First-principles data

r2SCAN, harmonic run on tetragonal lithium metaborate finished: r2SCAN wavenumber of the lowest Γ-point optical phonon (negative when imaginary) = 307 cm^-1, max. phonon frequency at q = 0 (r2SCAN, without NAC) = 969 cm^-1, lowest r2SCAN vibrational frequency among modes that double the unit cell (negative for an imaginary mode) = 158 cm^-1, phonon ω_min (r2SCAN, negative if imaginary, else 0) = 0 cm^-1, highest r2SCAN phonon frequency = 1211 cm^-1, mean vibrational frequency from the r²SCAN functional = 613 cm^-1